First-principles data

Ti-Pd-Sn compound Ti6PdSn (P3, trigonal) | PET-OMat-S (machine-learned potential) | Voigt–Reuss–Hill shear modulus 54.37 GPa | Hill-averaged Young's modulus 141.8 GPa | max. Γ phonon freq. (computed cell) 311.7 cm^-1 | energy relative to the ordered Pm-3 structure -7.442 meV/atom | Poisson's ratio (Hill) 0.304 | polycrystalline longitudinal elastic wave velocity v_l 5.571 km s⁻¹
Pb3CdBi (P21/m) | SevenNet-l3i5 (machine-learned potential) (remark: doubtful: it relaxed to a cell whose proportions differ from the given one's by over 8%) | Voigt–Reuss–Hill shear modulus 2.92 GPa | Hill-averaged Young's modulus 8.49 GPa | Poisson's ratio (Hill) 0.454 | polycrystalline longitudinal elastic wave velocity v_l 1.849 km s⁻¹ | polycrystalline transverse sound velocity 0.538 km s⁻¹ | Debye temperature from elastic wave velocities 58.10 K